Computed values

We ran DFT-PBEsol on adsorbed atomic O on the (111) surface of Co in Fm-3m (unreconstructed, with the B step (close-packed, with a triangular microfacet), on the vicinal (332) surface with terraces 11.3 Å wide, one O per 7.3 Å of step, with O in the terrace's middle, in an fcc hollow, bonded to 3 Co of the terrace) and found that its z − z(unrelaxed terrace) is 1.18 Å and its d_min(O-Co) is 1.83 Å.
We ran DFT-PBEsol on adsorbed atomic F on the (111) surface of Al in Fm-3m (unreconstructed, with the B step (close-packed, with a triangular microfacet), on the vicinal (332) surface with terraces 13.1 Å wide, one F per 8.5 Å of step, with F in the terrace's middle, bonded to 2 Al of the terrace) and found that its z − z(unrelaxed terrace) is 1.43 Å and its d_min(F-Al) is 1.93 Å.
We ran DFT-PBEsol on adsorbed atomic F on the (110) surface of RuAl in Pm-3m (unreconstructed, with the step along [1-11], on the vicinal (5 4 -1) surface with terraces 10.9 Å wide, one F per 10.3 Å of step, with F in the terrace's middle, bonded to 1 Al of the terrace) and found that its z − z(unrelaxed terrace) is 1.50 Å and its d_min(F-Al) is 1.78 Å.